{"compound": "ZrGeO4", "space_group": "Pmn21", "method": "PBEsol", "electron effective mass [m_e]": 0.39}
{"compound": "LiGaCl4", "space_group": "C2/m", "system": "+3% [010] uniaxial strain", "method": "PET-OMat-S+D3(BJ) (machine-learned potential)", "energy relative to the unstrained cell [meV/atom]": 3.393, "uniaxial stress, positive in tension [GPa]": 1.675}
{"compound": "hexagonal BN", "system": "(0001)-plane biaxial strain: +1.5%", "method": "rev-vdW-DF2", "energy relative to the unstrained cell [meV/atom]": 12.88, "mean in-plane stress, positive in tension [GPa]": 14.90}
{"compound": "ilmenite NiTiO3", "system": "(0001)-plane biaxial strain: -2.4%", "method": "PET-OMat-S (machine-learned potential)", "energy relative to the unstrained cell [meV/atom]": 14.24, "mean in-plane stress, positive in tension [GPa]": -9.480}
{"compound": "BaSrZr2O6", "space_group": "Amm2", "system": "(001)-plane biaxial strain: -0.5%", "method": "rigid-ion Morse (force field)", "remark": "doubtful", "energy relative to the unstrained cell [meV/atom]": 0.777, "mean in-plane stress, positive in tension [GPa]": -1.729}
{"compound": "YBiAl2O6", "space_group": "P-3m1", "method": "PBE", "hole mass (harmonic mean over directions) [m_e]": 1.408}
{"compound": "SnSi2", "space_group": "Fm-3m", "method": "PBE", "formation energy [eV/atom]": 0.74}
{"compound": "Cr3TaNb2C6", "space_group": "P-6", "method": "PET-OMat-S (machine-learned potential)", "volume [Å³/atom]": 10.9}
{"compound": "W6Mo", "space_group": "Fmmm", "system": "-2% biaxial strain in the (010) plane", "method": "PET-OMat-S (machine-learned potential)", "volume [Å³/atom]": 15.7}
{"compound": "Ta3Ge2Si4", "space_group": "C2", "method": "PET-OMat-S (machine-learned potential)", "lowest optical phonon at the zone centre (negative if imaginary) [cm⁻¹]": 99.09}
{"compound": "ZrTa3Si8", "space_group": "Cm", "method": "SevenNet-l3i5 (machine-learned potential)", "formation energy [eV/atom]": -0.47}
{"compound": "AgAuSn2", "space_group": "P-3m1", "method": "PET-OMat-S (machine-learned potential)", "remark": "without LO-TO splitting", "highest zone-center phonon [cm-1]": 170}
{"compound": "Cd7SSe3Te3", "space_group": "Cm", "method": "PBEsol", "formation energy [eV/atom]": -0.37}
{"compound": "AlBNP", "space_group": "P3m1", "method": "PW91", "remark": "without LO-TO splitting", "highest zone-center phonon [cm-1]": 826}
{"compound": "Ti3Al5", "space_group": "Pmmm", "system": "(001)-plane biaxial strain: +1.5%", "method": "PBE", "volume [Å³/atom]": 16.4}
{"compound": "Li2HgSiTe4", "space_group": "I-42m", "method": "PBEsol", "elastic constant C33 [GPa]": 35.19, "elastic constant C44 [GPa]": 8.36, "Poisson's ratio (Hill average)": 0.348, "longitudinal speed of sound in a polycrystal [km/s]": 2.851, "transverse speed of sound in a polycrystal [km/s]": 1.378, "elastic Debye temperature [K]": 149.0}